First-principles data

DFT-PBE gives a sheet of Tl2HF (remark: doubtful: the cell and its end members may not have kept one structure) an E_mix (reference: TlF and TlH sheets of the same type) of 11.33 meV/atom.